Computed values

crystal; symmetry; case; theory; remark; result; measured
Ti2GaC(0001)/MgO(100) stack; -; -; r2SCAN+rVV10; -; "minimum distance across the interface d_min 2.39 Å; interface dipole potential 2.86 eV"; -
PtGeSe(010)/SrTiO3(100) stack; -; -; r2SCAN+rVV10; -; "ideal work of separation (W_sep) 0.514 J m⁻²; minimum distance across the interface d_min 2.73 Å; interface dipole potential -0.0621 eV"; -
ThNi4Al(010) surface; No. 65; non-spin-polarized; r2SCAN; -; surface formation energy 1.96 J m⁻²; -
PbSnO3/CaSnO3 on NdScO3(001); -; -; a dielectric-dependent hybrid + spin-orbit coupling; this method failed a lab check: barrier for electrons; conduction band offset ΔEc (positive if lower in the first layer) 0.309 eV; -
Rh(111) on Al2O3(100) (β-gallia structure); -; -; r2SCAN+rVV10; this method failed a lab check: a work of adhesion's change between two substrates; "separation work 0.790 J m⁻²; interfacial work of adhesion (bounded above by 2γ of the metal) 0.788 J m⁻²; contact angle 135 deg"; -
Li3Zn2Be8B3O16; No. 7; -; PBE0; -; DFT-PBE0 energy gap Eg 7.85 eV; -
Al(100)/Zn2SnO4(001) [spinel (100)]; -; -; r2SCAN+rVV10 with HSE06 band edges; this method failed a lab check: a barrier's change between two metals on one substrate; "barrier height ΦBn -0.0522 eV; barrier height ΦBp 2.87 eV"; -
Al2Si3C4O; Cmc21; -; r2SCAN+rVV10; -; formation energy -0.75 eV atom⁻¹; -
LiC(011) on top of InSe(0001) [P63/mmc]; -; -; r2SCAN+rVV10 with HSE06 band edges; -; "valence band offset ΔEv (positive if lower in the substrate) -0.417 eV; conduction band offset ΔEc (positive if lower in the substrate) 3.10 eV"; -
Al0.125Ga0.875As0.375Sb0.625/Ge0.875Sn0.125 on ZnS0.4Te0.6(110); -; -; HSE06 + spin-orbit coupling; this method failed a lab check: barrier for electrons; conduction band offset ΔEc (positive if lower in the first layer) -0.533 eV; -
Ca3AsN(100)/ScVO4(101) stack; -; -; r2SCAN+rVV10; -; "ideal work of separation (W_sep) 1.75 J m⁻²; minimum distance across the interface d_min 1.98 Å; interface dipole potential -1.43 eV"; -
hexagonal CdS(0001)A on top of Bi2Te2S(0001); -; -; r2SCAN+rVV10 with HSE06 band edges; -; "valence band offset ΔEv (positive if lower in the substrate) -0.279 eV; conduction band offset ΔEc (positive if lower in the substrate) 1.68 eV"; -
Na2PtO2(001)/FeSi(110) stack; -; -; r2SCAN+rVV10; -; "ideal work of separation (W_sep) 1.23 J m⁻²; minimum distance across the interface d_min 1.79 Å; interface dipole potential -3.91 eV"; -
interface of InAs with InAlAs (In content 37.5%) (substrate: InAs0.25P0.75(001)); -; -; HSE06 + spin-orbit coupling; -; "conduction band offset ΔEc (positive if lower in the first layer) 0.843 eV; valence band offset ΔEv (positive if lower in the second layer) 0.348 eV; calculated band gap of the first layer 0.318 eV; calculated band gap of the second layer 1.51 eV"; -
Be on Si(111); -; -; r2SCAN with HSE06 band edges; -; "barrier height ΦBn 0.761 eV; barrier height ΦBp 0.358 eV"; Be on Si: Schottky barrier for electrons = 0.75 eV (lightly doped n-type, diode saturation current), Schottky barrier for holes = 0.56 eV (p-type)
Mo3B2(110)/MgO(100) stack, fit 2; -; -; r2SCAN+rVV10; -; "minimum distance across the interface d_min 2.25 Å; interface dipole potential 2.63 eV"; -
R3c BiAlO3(11-20) on P3221 SiO2(10-10); -; -; r2SCAN+rVV10; -; minimum distance across the interface d_min 1.58 Å; -
CaSO4(001) on top of SiGe(110); -; -; r2SCAN+rVV10 with HSE06 band edges; -; "valence band offset ΔEv (positive if lower in the substrate) -4.19 eV; conduction band offset ΔEc (positive if lower in the substrate) 3.02 eV"; -
HoPtAl; No. 62; -; r2SCAN; 4f moments left out; magnetic moment 0.00 μB/atom; -
MoSi2(110)/Ag3PSe4(010) stack; -; -; r2SCAN+rVV10; this method failed a lab check: work of separation; ideal work of separation (W_sep) 1.35 J m⁻²; -
Fm-3m NaBr(100) on P-4m2 AlInP2(001) [zincblende (100)], fit 3; -; -; r2SCAN+rVV10; -; "ideal work of separation (W_sep) 0.514 J m⁻²; minimum distance across the interface d_min 3.00 Å; interface dipole potential -0.572 eV"; -
Ho/AlGaAs2(001); -; -; r2SCAN; -; interfacial energy -2.85 J m⁻²; -
Zr3BeB5; P-62m; -; r2SCAN; -; "rigidity modulus 218 GPa; modulus of elasticity in tension 491 GPa"; -
Fm-3m Cu(111) on I4/mmm VNi3(112); -; -; r2SCAN+rVV10; -; "ideal work of separation (W_sep) 4.43 J m⁻²; minimum distance across the interface d_min 2.50 Å; work function of the film minus that of the substrate -0.175 eV"; -
interface of InAs with In0.1875Al0.8125As0.375Sb0.625 (substrate: InP(001)); -; -; HSE06 + spin-orbit coupling; -; "conduction band offset ΔEc (positive if lower in the first layer) 1.14 eV; valence band offset ΔEv (positive if lower in the second layer) -0.123 eV; calculated band gap of the first layer 0.319 eV; calculated band gap of the second layer 1.33 eV"; -
Fm-3m SrS(100) on Pmmm KAuO2(010); -; -; r2SCAN+rVV10 with HSE06 band edges; -; "valence band offset ΔEv (positive if lower in the substrate) -0.597 eV; conduction band offset ΔEc (positive if lower in the substrate) -0.0805 eV"; -
Fm-3m Li2O(111) on P-3m1 MgO2H2(0001); -; -; r2SCAN+rVV10; -; "ideal work of separation (W_sep) 0.819 J m⁻²; minimum distance across the interface d_min 1.66 Å; interface dipole potential 0.317 eV"; -
Fd-3m Mg2GeO4(110) on Fd-3m CoCr2O4(110); -; -; r2SCAN+rVV10 with HSE06 band edges; -; "valence band offset ΔEv (positive if lower in the substrate) -2.28 eV; conduction band offset ΔEc (positive if lower in the substrate) -0.883 eV"; -
KCl(110) on top of La2Hf2O7(110); -; -; r2SCAN+rVV10 with HSE06 band edges; -; "valence band offset ΔEv (positive if lower in the substrate) -0.473 eV; conduction band offset ΔEc (positive if lower in the substrate) 0.216 eV"; -
Ba(110) on a fluorite-type CaF2(111) substrate; -; -; r2SCAN+rVV10 with HSE06 band edges; -; barrier height ΦBn 1.49 eV; -
NaSi5N7; No. 186; -; r2SCAN; -; calculated minimum direct band gap 1.15 eV; -
Ba2BiSbO6(11-20)/MoSe2(0001) stack; -; -; r2SCAN+rVV10; -; "ideal work of separation (W_sep) 0.351 J m⁻²; minimum distance across the interface d_min 2.96 Å; interface dipole potential -0.160 eV"; -